{"formula": "AlInGaN3", "sg": "Imm2, no. 44", "xc": "LDA", "remark": "doubtful", "electron effective mass m* [m_e]": 0.29}